Computed values

Within r²SCAN, TaWN2 (Cm, monoclinic) is found to have a mean distance from the W site to its 4 nearest neighbours of 2.029 Å.

Hg2WO4 (C2/c) was studied in r2SCAN+rVV10, where its mean distance from the W site to its 4 nearest neighbours equals 1.845 Å.